Calculated properties

r2SCAN gives Th2Zn17-type Th2Co17 a density of 9.96 g/cm³, an energy above competing phases of -5 meV/atom, a cohesive energy of 4.91 eV/atom and a states at Fermi level of 1.02 per eV per atom.